Simulation summary

When SrCu2Si2 (space group I4/mmm, no. 139) (r2SCAN lattice parameters and atomic positions) is calculated with LAK + Boltzmann transport with a constant mean free path (remark: the same calculation in r2SCAN missed its lab check), the ordinary RH at 295 K (H ∥ a, low-field limit, negative if electron-like) is 0.577 ×10⁻¹⁰ m³/C, the low-field ordinary Hall coefficient RH at 295 K for B ∥ c is -0.141 ×10⁻¹⁰ m³/C and the ordinary ⟨RH⟩ (295 K, B → 0, orientation average) is 0.338 ×10⁻¹⁰ m³/C.
We ran r2SCAN with spin–orbit coupling + Boltzmann transport with a constant relaxation time on Ca2Ir2Si (space group C2/c, no. 15) (structure optimized with r2SCAN, axes chosen so that a > c > b) (remark: the same calculation in r2SCAN missed its lab check on Hall coefficients for a constant mean free path; so anisotropic that a polycrystal's value can lie far from the mean) and found that its ordinary ⟨RH⟩ (295 K, B → 0, orientation average) is 1.79 ×10⁻¹⁰ m³/C.
We ran HSE06 + Boltzmann transport with a constant relaxation time on HfCo3B2 (space group P6/mmm, no. 191) (r2SCAN lattice parameters and atomic positions) (remark: the same calculation in r2SCAN missed its lab check on Hall coefficients for a constant mean free path; the lattice has imaginary phonons at 295 K in one or more functionals; so anisotropic that a polycrystal's value can lie far from the mean) and found that its ordinary RH at 295 K (H ∥ a, low-field limit, negative if electron-like) is 0.238 ×10⁻¹⁰ m³/C, its low-field ordinary Hall coefficient RH at 295 K for B ∥ c is 0.984 ×10⁻¹⁰ m³/C and its ordinary ⟨RH⟩ (295 K, B → 0, orientation average) is 0.487 ×10⁻¹⁰ m³/C.
We ran HSE06 + Boltzmann transport with a constant mean free path on LaCo2B2 (space group I4/mmm, no. 139) (r2SCAN lattice parameters and atomic positions) (remark: the same calculation in r2SCAN missed its lab check) and found that its ordinary RH at 295 K (H ∥ a, low-field limit, negative if electron-like) is 1.41 ×10⁻¹⁰ m³/C, its low-field ordinary Hall coefficient RH at 295 K for B ∥ c is 4.81 ×10⁻¹⁰ m³/C and its ordinary ⟨RH⟩ (295 K, B → 0, orientation average) is 2.54 ×10⁻¹⁰ m³/C.
When CaAl2Ge2 (space group P-3m1) (r2SCAN structure) is calculated with PBEsol + Boltzmann transport with a constant relaxation time (remark: the same calculation in r2SCAN missed its lab check on Hall coefficients for a constant mean free path; the mean Hall coefficient's sign depends on the scattering that is assumed; so anisotropic that a polycrystal's value can lie far from the mean), the ordinary RH at 295 K (H ∥ a, low-field limit, negative if electron-like) is 6.98 ×10⁻¹⁰ m³/C, the low-field ordinary Hall coefficient RH at 295 K for B ∥ c is -8.98 ×10⁻¹⁰ m³/C and the ordinary ⟨RH⟩ (295 K, B → 0, orientation average) is 1.66 ×10⁻¹⁰ m³/C.
We ran r2SCAN with spin–orbit coupling + Boltzmann transport with a constant relaxation time on CsCl-type ruthenium monosilicide (r2SCAN lattice parameters and atomic positions) (remark: the same calculation in r2SCAN missed its lab check on Hall coefficients for a constant mean free path; the mean Hall coefficient's sign depends on the scattering that is assumed) and found that its ordinary Hall coefficient R0 in the weak-field limit at 295 K (negative for electron-like carriers) is -1.30 ×10⁻¹⁰ m³/C.
We ran HSE06 + Boltzmann transport with a constant relaxation time on YCuAl (space group P-62m) (r2SCAN structure) (remark: the same calculation in r2SCAN missed its lab check on Hall coefficients for a constant mean free path) and found that its ordinary RH at 295 K (H ∥ a, low-field limit, negative if electron-like) is 1.59 ×10⁻¹⁰ m³/C, its low-field ordinary Hall coefficient RH at 295 K for B ∥ c is 4.97 ×10⁻¹⁰ m³/C and its ordinary ⟨RH⟩ (295 K, B → 0, orientation average) is 2.72 ×10⁻¹⁰ m³/C.
When HfV2H4 (space group I41/a) (r2SCAN structure) is calculated with r2SCAN with spin–orbit coupling + Boltzmann transport with a constant mean free path (remark: the same calculation in r2SCAN missed its lab check), the ordinary RH at 295 K (H ∥ a, low-field limit, negative if electron-like) is 1.28 ×10⁻¹⁰ m³/C, the low-field ordinary Hall coefficient RH at 295 K for B ∥ c is -3.90 ×10⁻¹⁰ m³/C and the ordinary ⟨RH⟩ (295 K, B → 0, orientation average) is -0.445 ×10⁻¹⁰ m³/C.